Computed values

Compound; Symmetry; Case; Method; Remark; Computed band gap [eV]; observed
TiAu2Zn; P4/mmm; on the lattice of TiAu2Al; PBEsol+DMFT; -; 0.00; -
Au3AsSe4; P-43m; -; GGA-PBEsol; -; 0.00; -
barium cadmium tin oxide Ba2CdSn2O7; I4/mmm; at 10 GPa; HSE06 hybrid DFT; -; 3.44; -
hafnium zirconium palladium germanide Hf3ZrPd4Ge4; Pm; (001)-plane biaxial strain: +0.5%; GGA-PBEsol; -; 0.00; -
tantalum oxide Ta2O5; Pbam; -; HSE06@PBE; -; 4.86; Ta2O5 (phase not stated): band gap 3.9 eV
hafnium titanium vanadium telluride HfTiVTe6; P3m1; +1.6% (0001) biaxial strain, out-of-plane dimension fixed; HSE06+D3(BJ); -; 0.00; -
Cs2KHTe2O8; C2/m; -; evGW0@r²SCAN; -; 6.61; -
ScBi3Sb2Te9; P3m1; +1% [11-20] uniaxial strain; r²SCAN+D3(BJ); -; 0.50; -
scandium yttrium aluminum oxide Sc2YAlO6; R-3; -; MS2; -; 4.74; -
manganese arsenide Mn4As3; C2/m; -; HISS; not the ground state; 0.00; -
Sn3Ga; Pm-3m; -; r2SCAN meta-GGA; -; 0.00; -
Sn2SSe; -; isolated sheet, in-plane ε_xx = ε_yy = +1.5%; PBE0@PBE; -; 1.98; -